Computed values

amorphous InGaZnO4 (cooled at 3 K/ps), O atom (bonded to 1 In, 2 Ga and 1 Zn; 2.64 Å from the defect) at an O vacancy holding one H (charge -1; as H on metal; the missing O was bonded to 2 Ga and 2 Zn; nearest metals Zn at 1.3 Å, Zn at 1.6 Å, Ga at 2.3 Å, In at 2.8 Å and Ga at 3.2 Å); LAK on r2SCAN geometries (remark: such values missed their lab check; a learned potential made the glass; it may ionize in a larger cell; metals trap two of the electrons, and in HSE06 such forms are almost never as stable as charge +1); quadrupole coupling C_Q of ¹⁷O 3.36 MHz